Simulation summary

Task: estimate the PBEsol result for the point defect Ta_i in zincblende BP (net charge +1 e) (remark: from a small supercell, whose images affect the defect strongly).
Answer: minimum principal value of the onsite force-constant tensor Φii of the tantalum atom 33.2 eV/Å², on-site force constant of Ta along the intermediate principal axis 33.2 eV/Å² and largest eigenvalue of the on-site force-constant matrix of Ta 47.1 eV/Å²